DFT results

Crystal, Space group, Functional, Remark, "E_mix (ref. SnGe2O6 and SnSi2O6, both C2) [meV atom⁻¹]"
SnSiGeO6, P1, PBE+D3(BJ), doubtful: it includes the strain energy of another functional's geometry, 4.482